{"compound": "a-SiO2 with OH coverage of 4.1 nm⁻²", "system": "C atom (in a molecule with no bond to the surface; bonded to 2 H and 2 C) of intact adsorbed Si(nPr)Cl3, coverage 0.69 per nm²", "method": "PBEsol ΔSCF on r²SCAN+rVV10 geometries", "remark": "its lab check passed, but had no case like this; one small patch, and a learned potential made the glass; the surface is metastable, as it has a lower form", "core-level C 1s binding energy (from the vacuum level of the adsorbate-free surface, calibrated to one measured line) [eV]": 290.17}
{"compound": "Mo(110) surface with a 1/2 ML (2×1) oxygen overlayer in threefold sites", "system": "C atom (in C2H6N; bonded to 3 H and N; one of 2 alike) of the adsorbed product of the step Ti(NMe2)4 → Ti(NMe2)3* + NMe2*, coverage 0.89 per nm²", "method": "RPBE ΔSCF on r²SCAN+rVV10 geometries", "remark": "its lab check passed, but had no case like this; the product may have lower forms", "core-level C 1s binding energy (from the Fermi level, calibrated to one measured line) [eV]": 285.23}
{"compound": "hydroxylated monoclinic HfO2(-111) surface (2.3 terminal OH/nm², 2.3 bridging OH/nm²)", "system": "C atom (bonded to 3 H and C; one of 3 alike) of intact adsorbed GaEt3, coverage 0.76 per nm²", "method": "PBEsol ΔSCF on r²SCAN+rVV10 geometries", "remark": "its lab check passed, but had no case like this", "core-level C 1s binding energy (from the vacuum level of the adsorbate-free surface, calibrated to one measured line) [eV]": 289.42}
{"compound": "gaseous chlorodiethylaluminium (AlEt2Cl)", "system": "C atom (bonded to 2 H, C and Al; one of 2 alike), isolated molecule", "method": "r²SCAN ΔSCF on r²SCAN+rVV10 geometries", "remark": "its lab check passed, but lacked some of these elements", "core-level C 1s binding energy (from the vacuum level, calibrated to one measured line) [eV]": 289.79, "core-level C 1s binding-energy shift (relative to C bonded to 4 H in gaseous CH4) [eV]": -1.05, "initial-state part of the C 1s shift (relative to C bonded to 4 H in gaseous CH4) [eV]": 0.13, "final-state (screening) part of the C 1s shift (relative to C bonded to 4 H in gaseous CH4) [eV]": -1.18}
{"compound": "Ru(0001)-(2×2) with 0.25 ML of O in hcp sites", "system": "C atom (bonded to 3 H and C; one of 2 alike) of intact adsorbed Ru(EtCp)2, coverage 0.99 per nm²", "method": "PBEsol ΔSCF on r²SCAN+rVV10 geometries", "remark": "its lab check passed, but had no case like this; the hole is probably overscreened in this small cell", "core-level C 1s binding energy (from the Fermi level, calibrated to one measured line) [eV]": 284.79}
{"compound": "clean (100) facet of the cubic polymorph of TaN (distorted structure)", "system": "C atom (bonded to 3 H and Al) of intact adsorbed AlMe3, coverage 0.65 per nm²", "method": "r²SCAN ΔSCF on r²SCAN+rVV10 geometries", "remark": "its lab check passed, but had no case like this; the thin slab distorts; the surface is metastable, as it has a lower form; the slab is probably too thin, so it may be 0.4 eV off", "core-level C 1s binding energy (from the Fermi level, calibrated to one measured line) [eV]": 284.32}
{"compound": "gaseous tris(acetylacetonato)rhodium (Rh(acac)3)", "system": "C atom (bonded to O and 2 C; one of 6 alike), isolated molecule", "method": "r²SCAN ΔSCF on r²SCAN+rVV10 geometries", "remark": "its lab check passed, but lacked some of these elements", "core-level C 1s binding energy (from the vacuum level, calibrated to one measured line) [eV]": 291.69, "core-level C 1s binding-energy shift (relative to C bonded to 4 H in gaseous CH4) [eV]": 0.85, "initial-state part of the C 1s shift (relative to C bonded to 4 H in gaseous CH4) [eV]": 2.68, "final-state (screening) part of the C 1s shift (relative to C bonded to 4 H in gaseous CH4) [eV]": -1.83}
{"compound": "hydroxyl-covered (0001) face of alpha-Al2O3 bearing 15.3 bridged OH groups per square nanometre", "system": "C atom (in C13H17HfO; bonded to 3 H and O) of the adsorbed product of the step O-H* + Hf(MeCp)2Me(OMe) → O-Hf(MeCp)2(OMe)* + CH4, coverage 0.73 per nm²", "method": "HSE06 ΔSCF on r²SCAN+rVV10 geometries", "remark": "its lab check passed, but had no case like this; the product may have lower forms", "core-level C 1s binding energy (from the vacuum level of the adsorbate-free surface, calibrated to one measured line) [eV]": 290.52}
{"compound": "monoclinic ZrO2(-111) hydroxylated to 4.5 bridged OH groups/nm²", "system": "C atom (in CH3O3S; bonded to 3 H and S) of reacted MeSO3H (split into CH3O3S (on Zr) and H (on O)), coverage 0.75 per nm²", "method": "r²SCAN ΔSCF on r²SCAN+rVV10 geometries", "remark": "its lab check passed, but had no case like this; other products may be lower", "core-level C 1s binding energy (from the vacuum level of the adsorbate-free surface, calibrated to one measured line) [eV]": 291.12}
{"compound": "adsorbate-free β-Si3N4(0001)", "system": "C atom (bonded to H and 2 C, and to N of the surface; C-C 1.55 to 1.57 Å, C-surface N 1.49 Å) of intact adsorbed aniline, coverage 0.67 per nm²", "method": "PBEsol ΔSCF on r²SCAN+rVV10 geometries", "remark": "its lab check passed, but had no case like this; the surface is metastable, as it has a lower form", "core-level C 1s binding energy (from the vacuum level of the adsorbate-free surface, calibrated to one measured line) [eV]": 291.79}
{"compound": "gaseous tris(isopropylcyclopentadienyl)lanthanum (La(iPrCp)3)", "system": "C atom (bonded to 3 H and C; the lower in binding energy of 2 such; one of 4 alike), isolated molecule", "method": "HSE06 ΔSCF on r²SCAN+rVV10 geometries", "remark": "its lab check passed, but lacked some of these elements", "core-level C 1s binding energy (from the vacuum level, calibrated to one measured line) [eV]": 290.18, "core-level C 1s binding-energy shift (relative to C bonded to 4 H in gaseous CH4) [eV]": -0.66}
{"compound": "pristine RuAl(110)", "system": "C atom (in C6H15NSi; bonded to H, N and 2 C; one of 2 alike) of reacted SiH3(NiPr2) (split into C6H15NSi (on Al and Ru) and 2 × H (on Ru)), coverage 1.00 per nm²", "method": "r²SCAN ΔSCF on r²SCAN+rVV10 geometries", "remark": "its lab check passed, but had no case like this; other products may be lower", "core-level C 1s binding energy (from the Fermi level, calibrated to one measured line) [eV]": 285.59}
{"compound": "pristine TiN(100)", "system": "C atom (bonded to 2 C and N) of intact adsorbed aniline, coverage 0.86 per nm²", "method": "r²SCAN ΔSCF on r²SCAN+rVV10 geometries", "remark": "its lab check passed, but had no case like this", "core-level C 1s binding energy (from the Fermi level, calibrated to one measured line) [eV]": 286.18}
{"compound": "Ir(111), with a quarter layer of O in fcc hollows (2×2)", "system": "C atom (bonded to H and 2 C; one of 3 alike) of intact adsorbed pyridine, coverage 0.98 per nm²", "method": "RPBE ΔSCF on r²SCAN+rVV10 geometries", "remark": "its lab check passed, but had no case like this; at best metastable, as a reacted form is lower", "core-level C 1s binding energy (from the Fermi level, calibrated to one measured line) [eV]": 284.63}
{"compound": "bare W(110) surface", "system": "C atom (bonded to H, 2 C and Hf; one of 5 alike) of intact adsorbed HfCp(NMe2)3, coverage 0.88 per nm²", "method": "r²SCAN ΔSCF on r²SCAN+rVV10 geometries", "remark": "its lab check passed, but had no case like this; the hole is probably overscreened in this small cell; a charge-transfer final state, so the main line may lie higher", "core-level C 1s binding energy (from the Fermi level, calibrated to one measured line) [eV]": 285.21}
{"compound": "bare Rh(111)", "system": "C atom (in CO; bonded to O, and to 3 Rh of the surface) of the adsorbed product of the step CoCp(CO)2 → Co(C5H5)(CO)* + CO*, coverage 1.01 per nm²", "method": "r²SCAN ΔSCF on r²SCAN+rVV10 geometries", "remark": "its lab check passed, but had no case like this; the product may have lower forms", "core-level C 1s binding energy (from the Fermi level, calibrated to one measured line) [eV]": 285.27}
{"compound": "gaseous bis(1-dimethylamino-2-methyl-2-propoxo)germanium (Ge(dmamp)2)", "system": "C atom (bonded to 3 H and C; the lower in binding energy of 2 such; one of 2 alike), isolated molecule", "method": "PBEsol ΔSCF on r²SCAN+rVV10 geometries", "core-level C 1s binding energy (from the vacuum level, calibrated to one measured line) [eV]": 289.70, "core-level C 1s binding-energy shift (relative to C bonded to 4 H in gaseous CH4) [eV]": -1.14}
{"compound": "bare Si(100) in the p(2×2) buckled-dimer reconstruction", "system": "C atom (bonded to 3 H and S) of intact adsorbed MeSH, coverage 0.85 per nm²", "method": "PBEsol ΔSCF on r²SCAN+rVV10 geometries", "remark": "its lab check passed, but had no case like this; at best metastable, as a reacted form is lower; less sure, as electrons probably drifted into a level that the hole pulls down", "core-level C 1s binding energy (from the vacuum level of the adsorbate-free surface, calibrated to one measured line) [eV]": 290.60}
{"compound": "clean Si-Co-Si trilayer-terminated CoSi2(111)", "system": "C atom (in C2H3O; bonded to O and C, and to Co of the surface) of reacted acetic acid (split into C2H3O (on Co and Si) and OH (on Si)), coverage 0.91 per nm²", "method": "RPBE ΔSCF on r²SCAN+rVV10 geometries", "remark": "its lab check passed, but had no case like this; other products may be lower", "core-level C 1s binding energy (from the Fermi level, calibrated to one measured line) [eV]": 285.08}
{"compound": "bare amorphous InGaZnO4", "system": "C atom (bonded to H, 2 C and Ru; one of 8 alike) of intact adsorbed Ru(EtCp)2, coverage 0.86 per nm²", "method": "PBEsol ΔSCF on r²SCAN+rVV10 geometries", "remark": "its lab check passed, but had no case like this; one small patch, and a learned potential made the glass; a bond of the surface opens", "core-level C 1s binding energy (from the vacuum level of the adsorbate-free surface, calibrated to one measured line) [eV]": 291.20}
{"compound": "gaseous isobutane", "system": "C atom (bonded to H and 3 C), isolated molecule", "method": "r²SCAN ΔSCF on r²SCAN+rVV10 geometries", "core-level C 1s binding energy (from the vacuum level, calibrated to one measured line) [eV]": 290.66, "core-level C 1s binding-energy shift (relative to C bonded to 4 H in gaseous CH4) [eV]": -0.18, "initial-state part of the C 1s shift (relative to C bonded to 4 H in gaseous CH4) [eV]": 0.65, "final-state (screening) part of the C 1s shift (relative to C bonded to 4 H in gaseous CH4) [eV]": -0.83}